| Crystal | Symmetry | Case | Theory | Remark | Net spin moment of the cell [μB] | Largest spin moment on one atom [μB] |
|---|---|---|---|---|---|---|
| Ga2AlN3 | P63mc | neutral N vacancy defect (next to 4 Ga), 48-atom supercell | PBEsol | doubtful | 0.188 | 0.009 |
| Al2BAs3 | P3m1 | neutral Al vacancy (site 1 of 2), 24-atom cell | revPBE | doubtful | 0.012 | 0.001 |
| Al2TaNbO8 | Cm | substitutional Cd impurity at the Al site (site 1 of 2), site fraction 1/6 | r2SCAN+D3(BJ)-ATM | - | 1 | 0.334 |
| SiCO4 | P1 | substitutional B impurity at the C site (site 1 of 2), site fraction 1/4 | PBEsol | - | 1 | 0.159 |
| Si2CSn | R3m | neutral Sn vacancy defect, 28-atom supercell | LDA | doubtful: the moment doesn't fit the electron count, so bands are partly filled on this k-mesh | 0.566 | 0.053 |
| rutile-type cobalt difluoride | - | substitutional Al impurity at the Co site, doped at 1 in 8, biaxially strained by -1.6% in the (001) plane | r²SCAN | - | 20 | 2.563 |
| ZrPtSi | F-43m | substitutional vanadium impurity at the Zr site, site fraction 1/8 | PBE | - | 1 | 1.178 |
| Cs2SnI6 | Fm-3m | neutral Sn-on-I antisite, 36-atom cell | PBEsol | doubtful | 0.009 | 0.001 |
| ordered Ge0.5Si0.5O2 | C2221 | neutral Si vacancy defect, 24-atom supercell | PBE+D3(BJ) | - | 4 | 0.995 |
| Sn4GeSeTe4 | Cm | neutral Ge antisite on the Te site (site 3 of 4), 30-atom supercell | PBEsol | doubtful | 0.206 | 0.021 |
| HfTiO4 | Cm | neutral Hf vacancy (site 2 of 2), 36-atom cell | r2SCAN+D3(BJ) | - | 4 | 0.677 |
| magnesium ferrite | I41/amd | neutral Mg antisite on the Fe site, 28-atom supercell | LAK | doubtful: the moment doesn't fit the electron count, so bands are partly filled on this k-mesh | 5.848 | 4.143 |
| ScAl2N3 | P-3m1 | substitutional O impurity at the N site (next to 1 Al and 4 Sc), site fraction 1/18 | BLYP | doubtful: the moment doesn't fit the electron count, so bands are partly filled on this k-mesh | 0.749 | 0.107 |
| Na7Al3O8 | P-1 | neutral Na vacancy defect (site 4 of 7), 36-atom supercell | r2SCAN+rVV10 | - | 1 | 0.232 |
| Li5CuCl6 | P3m1 | neutral Cl vacancy defect (site 4 of 6), 36-atom supercell | PBE | - | 1 | 0.104 |
| tetragonal germanium oxide | - | neutral Ge vacancy defect, 24-atom supercell at -2% (001) epitaxial strain | rSCAN | - | 4 | 0.575 |